DFT results

Task: estimate the r²SCAN on HSE06 geometries result for the vacancy–Si complex (VGa–SiGa) in hexagonal gallium nitride (charge +1, spin 3/2, about C1 symmetry, nucleus: Ga with 4 N at 1.93 to 1.94 Å, 3.89 Å from the atom with the most spin, mean of 2 alike) (remark: a state with opposed spins is lower; the ground state is unsure).
Answer: ⁶⁹Ga quadrupole coupling constant 10.5 MHz and ∫(ρ↑ − ρ↓) dV over the atom's Voronoi cell -0.006 electrons

Q: What does HSE06 give for the vacancy–Si complex (VGa–SiGa) in beta-gallium oxide (space group C2/m) (charge -1, spin 1/2, on the Ga site with 4 O at a mean 1.84 Å and the Ga site with 4 O at a mean 1.84 Å, about Cs symmetry, nucleus: Ga with 6 O at 1.91 to 2.12 Å, 2.01 Å from the atom with the most spin) (remark: this charge is never the stable one)?
A: The ⁶⁹Ga quadrupole coupling constant is 11.4 MHz, the nuclear quadrupole coupling asymmetry η is 0.61, the ∫(ρ↑ − ρ↓) dV over the atom's Voronoi cell is -0.007 electrons, the l = 0 projected spin population in the atom's PAW sphere is -0.005 electrons, the net p-electron spin within the atom's projector augmented-wave sphere is -0.006 electrons and the integrated d spin density inside the atomic PAW sphere is 0.001 electrons.

Q: What does HSE06 give for a F interstitial defect (F_i) in IGZO (space group P2/m) (Ga and Zn ordered in rows, charge 0, spin 1/2, about Cs symmetry, nucleus: Ga with 5 O at 1.94 to 2.11 Å and 1 F at 2.03 Å, 4.26 Å from the atom with the most spin)?
A: The ⁶⁹Ga quadrupole coupling constant is 6.16 MHz, the nuclear quadrupole coupling asymmetry η is 0.35, the ∫(ρ↑ − ρ↓) dV over the atom's Voronoi cell is 0.000 electrons and the integrated d spin density inside the atomic PAW sphere is 0.001 electrons.

Task: estimate the r²SCAN on HSE06 geometries result for a Ga dopant on an In site (GaIn) in bixbyite indium oxide (space group Ia-3) (charge +1, spin 1/2, on the In site with 6 O at a mean 2.18 Å, about C1 symmetry, nucleus: Ga with 6 O at 1.97 to 2.13 Å, part of the defect, 2.13 Å from the atom with the most spin).
Answer: ⁶⁹Ga quadrupole coupling constant 13.0 MHz and ∫(ρ↑ − ρ↓) dV over the atom's Voronoi cell -0.007 electrons

Q: What does PBEsol on HSE06 geometries give for C on O's site next to Ga on Si's site in α-quartz SiO2 (space group P3221) (charge 0, spin 1/2, about C1 symmetry, nucleus: Ga with 2 O at 1.75 to 1.77 Å and 1 C at 1.89 Å, part of the defect, 1.89 Å from the atom with the most spin)?
A: The ⁶⁹Ga quadrupole coupling constant is 111 MHz and the ∫(ρ↑ − ρ↓) dV over the atom's Voronoi cell is 0.010 electrons.